orthorhombic BaYCuTe$_3$ in No. 63, (001)-oriented surface by r2SCAN → surface energy 0.5 J/m2
monoclinic La$_4$Pt$_9$Ga$_{24}$ in No. 12, (010)-oriented surface by the study of adsorption in HSE06+D4 (starting from r2SCAN's structures) → adsorption energy of O by HSE06+D4 -1.03 eV
tetragonal GaCsSb4Si2S12 in P-42c by r2SCAN → volume 27 Å³/atom
rhombohedral Sb$_2$O$_3$ in No. 167 by r2SCAN → magnetic moment 0.0 μB/atom
tetragonal NiBe$_3$ in No. 139 by r2SCAN → formation energy -0.3 eV/atom
hexagonal KBC$_7$ in No. 187 by r2SCAN+rVV10 → volume 13 Å³/atom
orthorhombic RbInO$_2$ in No. 33, (100)-oriented surface by r2SCAN → surface energy 0.7 J/m2
orthorhombic SiPN in No. 62 by optB86b-vdW → theoretical band gap 0.4 eV
tetragonal SrC$_2$ in No. 131 by derived from a search for surface states (r2SCAN) → share of the crystal's semilocal gap that the face keeps 100 %
orthorhombic YMgO in No. 64 by r2SCAN → shear modulus 23 GPa, Young's modulus 61 GPa
CaSc2Se4 in R-3m by HSE06+D3 → formation energy -2.0 eV/atom
Ge2S3 in R-3 by the RPA on parting layers (on PBEsol's orbitals, with optB86b-vdW's spacing and relaxation) → exfoliation energy by the RPA 13.1 meV/Å²
triclinic Bi$_{17}$W$_3$O$_{34}$ in No. 1 by r2SCAN+U → mass that the first step gives off as O2 5.5 %
cubic Ca$_7$CdO$_8$ in No. 225 by r2SCAN → hole self-trapping energy 0.44 eV, depth of the self-trapped hole's level 1.10 eV
Co3SbTe2 in Cmcm by r2SCAN → largest atomic moment 1.50 μB, magnetisation 0.42 T, size of the spin polarisation at Fermi level 5 %, lead of parallel spins over the best other order 13 meV per magnetic atom
hexagonal GaCl$_2$F in No. 176, (0001)-oriented surface, against: GaAs by r2SCAN+rVV10 → semilocal ionisation energy 8.48 eV, semilocal electron affinity 4.10 eV